DFT results

[MS1] Rb₅AgAs₂ (R-3m): orientationally averaged effective hole mass (harmonic average) = 1.365 m_0
[PBEsol] Ti₂GaSi₃ (Amm2), (0 1 0) surface plane, slab thickness = 3.6 Å: electronic density of states near the Fermi level (within about 0.2 eV) = 1.014 states/eV per atom
[PBEsol] MnP-type iron arsenide, (0 0 1) surface plane, slab thickness = 8.9 Å (remark: not the ground state; doubtful): electron work function = 4.9 eV
[HISS] BeCdSe2 (Pna21), (100) surface, 16.8 Å film: calculated band-gap energy = 3.3 eV
[r2SCAN] Hf₃Ru₂NiGa₂Al (Amm2): mean atomic volume = 16 Å³ per atom
[r2SCAN] Cs2MnCl6 (Fm-3m), (110) surface, 7.2 Å film: calculated band-gap energy = 1.7 eV
[PBEsol] zinc blende ZnS (F-43m), substitutional Re impurity at the Zn site, doped with 12.5% rhenium: calculated maximum bandgap in the neighbourhood of the Fermi energy = 1.094 eV, calculated E_LUMO − E_HOMO = 0.000 eV; vs measured: undoped ZnS (sphalerite, F-43m): band gap = 3.7 eV (0 K)
[r2SCAN] Cs₂KRbHg₂Te₂ (P4₂22): formation energy per atom = -0.9 eV per atom
[vdW-DF3-opt1] Mg₂TiRh₄In (P4/mmm), neutral Ti monovacancy, supercell size: 32 atoms, reference: pure elements (remark: doubtful: it includes the strain energy of another functional's geometry): formation enthalpy = 4.7 eV
[r2SCAN+D3(BJ)-ATM] MgZrPd₂ (Fm-3m), (1 1 0) surface plane, slab thickness = 9.2 Å: surface energy σ = 1.6 J m-2
[PBEsol] YAgCuIn (F-43m): mean atomic volume = 19 Å³ per atom
[PBEsol] ordered Mg₀.₂₅Hg₀.₇₅S (P-43m), substitutional In impurity at the Mg site, 1 of 4 replaced: energy of substitution = 1.8 eV
[r2SCAN] Cs₄RbCuSb₂ (R-3m), (10-10) surface plane, slab thickness = 9.1 Å: ionisation energy = 1.4 eV
[PBEsol] ordered PbS₀.₄Se₀.₆ (C2/m), neutral Pb monovacancy (next to 3 S and 3 Se), supercell size: 30 atoms, reference: pure elements: formation enthalpy = 2.2 eV
[LDA] HgB₂₄P₁₀As₁₀Sb₅ (C2) (remark: doubtful): maximum local spin moment = 0.077 μB
[EAM (force field)] FeCoAl₂ (Fm-3m), (1 1 0) surface plane, slab thickness = 6.0 Å: surface energy σ = 1.3 J m-2
[PBEsol] HfZr2Ru3Co3Al3 (Imm2): electronic density of states near the Fermi level (within about 0.4 eV) = 0.276 states/eV per atom, G_VRH = 101.0 GPa, Young's modulus E in the Hill approximation = 259.0 GPa, highest phonon frequency at q = 0 for the cell used in the calculation = 330.6 1/cm, formation energy referenced to the F-43m phases of HfRuCoAl and ZrRuCoAl = 0.244 meV/atom, Poisson's ratio (Hill) = 0.282
[HISS] pyrite-type lead dioxide, substitutional In impurity at the Pb site, 1 of 8 replaced: calculated maximum bandgap in the neighbourhood of the Fermi energy = 0.945 eV, calculated E_LUMO − E_HOMO = 0.000 eV, M_tot per cell = 1 μB, maximum local spin moment = 0.116 μB; vs measured: undoped PbO2 (β, P42/mnm): optical gap = 1.7 eV
[MS-PBEl] ZnSb₂ (P2₁/c), (1 0 0) surface plane, slab thickness = 9.8 Å (remark: doubtful: it includes the strain energy of another functional's geometry): surface energy σ = 0.2 J m-2
[HSE06] PtZn₃ (Pm-3m), neutral Zn monovacancy, zinc-rich, 32 atoms/cell (remark: doubtful: it includes the strain energy of another functional's geometry): formation enthalpy = 0.8 eV
[PBEsol] MnNi₂Cu (I4/mmm), (1 0 0) surface plane, slab thickness = 5.4 Å: mean nearest-neighbour distance = 2.436 Å, film thickness measured between the outermost atomic centers = 3.684 Å, closest atom–atom distance = 2.384 Å
[r2SCAN] Cu₂NiAl₃ (P4/mmm) (remark: doubtful: the k-mesh, or the interpolation on it, may be too coarse): lattice parameter a = 2.902 Å, lattice parameter c = 8.875 Å, average distance d_avg from Ni to the 8 nearest atoms = 2.476 Å
[PBEsol] ordered GeSe₀.₅Te₀.₅, ultrathin sheet (remark: doubtful): CBM depth below vacuum = 3.5 eV
[PBEsol] Ba₄GaFeSe₂ (Pm): magnetization M = 0.2 μB per atom
[MACE-MPA-0 (machine-learned potential)] Zn₄HfSn₃O₁₂ (P-1): elastic Debye temperature θD = 495.6 K
[BEEF-vdW] Sc2Al3Ge2 (C2/m): electronic density of states near the Fermi level (within about 0.4 eV) = 0.327 states/eV per atom
[PBEsol] Ag₃BiSe₄ (Pmn2₁), substitutional Cl impurity at the Se site (site 1 of 3), 1 of 16 replaced: electronic density of states near the Fermi level (within about 0.4 eV) = 0.572 states/eV per atom
[PBEsol] Ca₅Ag₄Zn, (101)-oriented film, ~7 Å slab cut parallel to {510} of the cubic parent structure, with Li occupying the outermost Ag sites: electron work function = 2.9 eV
[r2SCAN] Mg₂La₂Sb₂N (I4/mmm), (0 0 1) surface plane, slab thickness = 8.0 Å: mean nearest-neighbour distance = 2.547 Å, film thickness measured between the outermost atomic centers = 4.739 Å, closest atom–atom distance = 2.290 Å
[r2SCAN] CsRbY₂Se₄ (P-6m2), neutral Y monovacancy, 32 atoms per supercell: maximum local spin moment = 0.468 μB
[LDA] ordered GaP₀.₅As₀.₅ (R-3m): formation energy per atom = -0.2 eV per atom
[r2SCAN] CaY₂Cu₆ (P6/mmm): mean atomic volume = 18 Å³ per atom